With r²SCAN+rVV10, we obtain for tetragonal PbSe$_3$Sr$_2$ (P4/mmm) an electron effective mass of 0.21 electron masses.
With r2SCAN, we obtain for SrZnH4 (I41/a) a density of 3.50 g/cm³, an energy above competing phases of 40 meV/atom and a cohesive energy of 2.48 eV/atom.
With a calculation of effective masses (r²SCAN on HSE06's structure, without spin-orbit coupling), we obtain for rhombohedral KO$_3$Pb$_2$Rb (R32) a hole mass in the lightest direction of 0.41 mₑ, a hole mass in the heaviest direction of 0.90 mₑ, a holes' distance to the next band at their edge of 1.36 eV, an electrons' least distance to the next band, among the states near their edge of 0.00 eV and a holes' least distance to the next band, among the states near their edge of 1.27 eV.
Calculations on rock salt BrRb (Fm-3m) with r²SCAN+rVV10, with polar phonons by Feynman's polaron yield a mass of the electrons' large polaron of 0.772 mₑ.
With r2SCAN, we obtain for trigonal Al$_7$B$_4$Ti (P-3m1) a volume of 12.6 Å³ per atom.
With r²SCAN+rVV10, we obtain for monoclinic As$_4$PdPt (P2$_1$/c) a spin polarisation of the current, negative for the minority spin of 0.0 %, a Fermi velocity of 4.26 10⁵ m/s, a lowest plasma frequency of any direction of 0.89 eV, a resistivity times mean free path of 274.2 10⁻¹⁶ Ω m², a resistivity times mean free path, along the best axis of 264.2 10⁻¹⁶ Ω m² and a resistivity times mean free path, along the worst axis of 293.7 10⁻¹⁶ Ω m².
With r2SCAN, we obtain for rhombohedral InRh$_3$SnTe$_2$ (R-3m) a magnetic moment of 0.00 μB per atom.
With r²SCAN+rVV10, we obtain for orthorhombic Cu$_4$RbS$_2$Se (Cmcm) a formation energy of -0.46 eV per atom.
With PBEsol, we obtain for SrPb4Er4Se11 (C2/m) a formation energy of -1.33 eV per atom.
With HSE06 with spin-orbit coupling, we obtain for orthorhombic INbO$_2$ (Ama2) a computed band gap of 1.44 eV.
Calculations on tetragonal Al$_2$Pt$_2$Y (I4/mmm) with r2SCAN yield a density of 9.60 g/cm³, an energy above competing phases of -2 meV/atom, a cohesive energy of 5.75 eV/atom and a states at Fermi level of 0.51 per eV per atom.
Calculations on rhombohedral AlMgO$_4$Sc (R3m) with G0W0 from r²SCAN yield a least direct gap by G0W0 from r2SCAN of 7.13 eV and an excess of the least direct gap over the band gap by G0W0 from r2SCAN of 0.04 eV.
Calculations on BiSeI (Pnma) with r²SCAN+rVV10 yield a lowest optical vibration at Γ of 20 cm⁻¹ and a highest vibration at Γ, with the longitudinal shift of 185 cm⁻¹.
With time-dependent r²SCAN, we obtain for cubic Be$_4$N$_2$O (Fd-3m) a main peak of electron energy loss by TDDFT of 25.8 eV.
Calculations on rhombohedral KS$_2$Zr (R-3m) with r2SCAN yield a density of 3.58 g/cm³, an energy above competing phases of 3 meV/atom and a states at Fermi level of 0.41 per eV per atom.
Calculations on β-O$_2$Pt (Pnnm) (temperature: 300, grain: 20, mass of: Pt, mass: 72.6) with Boltzmann equation in r²SCAN, with Pt's mass set to 72.6 yield a share of the lattice thermal conductivity that is tunnelling between modes at 300 K by the Boltzmann equation in r2SCAN, with one element's mass changed of 0.0 %, a share of the heat-carrying phonons' scattering that is by four-phonon collisions at 300 K by the Boltzmann equation in r2SCAN, with one element's mass changed of 2 %, a free path beyond which half of the heat is carried at 300 K by the Boltzmann equation in r2SCAN, with one element's mass changed of 93.6 nm and a mean lattice thermal conductivity in grains of 20 nm at 300 K by the Boltzmann equation in r2SCAN, with one element's mass changed of 19.81 W/(m K).
Calculations on rhombohedral Cl$_6$CuHoSn (R-3) with r2SCAN (remark: 4f moments left out) yield a magnetic moment of 0.00 μB per atom.
Calculations on cubic Cu$_3$Se$_4$Ti (P-43m) with r2SCAN yield a computed band gap of 0.00 eV.
With r2SCAN, we obtain for triclinic I$_7$LiZn (P1) a magnetic moment of 0.00 μB per atom.
With r2SCAN, we obtain for NaYS2 (R-3m) a density of 3.23 g/cm³, an energy above competing phases of -163 meV/atom and a cohesive energy of 4.92 eV/atom.
With r²SCAN+rVV10, we obtain for orthorhombic AgKTe (Pnma) a magnetic moment of 0.00 μB per atom.
With r²SCAN+rVV10, we obtain for tetragonal Ra$_2$Se$_4$Zr (I4/mmm) (gap: HSE06, wavelength: 589, thickness: 500) a computed Kane energy of the transition across the least direct gap of 0.00 eV.
Calculations on Rb3BiS4 (R3c) (temperature: 300) with Boltzmann equation in PET-MAD, on a structure that the potential relaxed and DFT didn't yield a mean lattice thermal conductivity at 300 K by the Boltzmann equation in a learned potential of 0.29 W/(m K), a lattice thermal conductivity in its best direction at 300 K by the Boltzmann equation in a learned potential of 0.30 W/(m K), a lattice thermal conductivity in its worst direction at 300 K by the Boltzmann equation in a learned potential of 0.29 W/(m K), a ratio of the best direction's lattice thermal conductivity to the worst's at 300 K by the Boltzmann equation in a learned potential of 1.03, a mean lattice thermal conductivity with one isotope of each element at 300 K by the Boltzmann equation in a learned potential of 0.30 W/(m K) and a mean width of the phonons, as a share of their frequency, at 300 K by the Boltzmann equation in a learned potential of 7.9 %.
Calculations on monoclinic ZnC$_2$PH$_6$Cl (P2$_1$/c) with r²SCAN+rVV10 yield a density of 2.06 g/cm³, an energy above competing phases of 37 meV/atom and a cohesive energy of 3.65 eV/atom.